Simulation summary

compound	symmetry	case	method	remark	mean Fermi velocity [×10⁵ m/s]
La₃Ni₄Ga₂	C2/m	crystal structure from r²SCAN, cell edges b, c, a in order of increasing length	DFT-HSE06	-	3.86
full-Heusler ScPt₂Sn	-	geometry optimized at the r²SCAN level	r2SCAN + SOC	the lattice has imaginary phonons at 295 K in one or more functionals	6.81
Ti₈C₅	R-3m	geometry optimized at the r²SCAN level	DFT-PBEsol	-	2.64
Pd₁₆S₇	I-43m	geometry optimized at the r²SCAN level	r2SCAN + SOC	-	1.77
RbAu₄In₆	P-6m2	geometry optimized at the r²SCAN level	DFT-HSE06	-	10.5
Ca₂Pt₂In	C2/c	crystal structure from r²SCAN, cell edges b, c, a in order of increasing length	LAK	-	5.29
AuTlSb	Pna2₁	relaxed using the r2SCAN functional, c the shortest axis and b the longest	DFT-PBEsol	without dispersion, so weakly bound layers or chains may lie too far apart	5.06
YSn₂	Cmcm	relaxed using the r2SCAN functional, c the shortest axis and b the longest	DFT-r2SCAN	-	8.47
LuHCl	R-3m	r2SCAN structure	DFT-r2SCAN	without dispersion, so weakly bound layers or chains may lie too far apart	3.88
Pt₃Ge	I4/mcm	geometry optimized at the r²SCAN level	DFT-HSE06	the lattice has imaginary phonons at 295 K in one or more functionals	4.95
Y₃Tl₅	Cmcm	r2SCAN-relaxed structure, b < a < c	DFT-PBEsol	-	4.60
CaCu5-type SrCu₅	-	geometry optimized at the r²SCAN level	r2SCAN + SOC	-	7.47
LuRuB4	Pbam	r2SCAN structure, axes c < a < b	DFT-PBEsol	-	4.69
Ta2Te3	C2/m	r2SCAN structure, axes b < c < a	DFT-r2SCAN	without dispersion, so weakly bound layers or chains may lie too far apart	2.98
Cr₂B	I4/mcm	geometry optimized at the r²SCAN level	LAK	the lattice has imaginary phonons at 295 K in one or more functionals	3.54
NiGe2	Cmce	r2SCAN structure, axes c < b < a	DFT-r2SCAN	-	7.13
Zr₅InPb₃	P6₃/mcm	geometry optimized at the r²SCAN level	LAK	-	3.53
NbPtSi	Pnma	r2SCAN-relaxed structure, b < a < c	DFT-HSE06	-	4.02
La₂C₂Cl	C2/c	crystal structure from r²SCAN, cell edges b, c, a in order of increasing length	DFT-r2SCAN	-	6.30
Mg₂TiIr₅B₂	P4/mbm	geometry optimized at the r²SCAN level	r2SCAN + SOC	-	5.28
CaSn₃	Pm-3m	geometry optimized at the r²SCAN level	r2SCAN + SOC	the lattice has imaginary phonons at 295 K in one or more functionals	10.0
ZrIrSn	P-62c	geometry optimized at the r²SCAN level	LAK	-	2.45
Ba₅Al₅Sn	P-6m2	geometry optimized at the r²SCAN level	LAK	-	5.29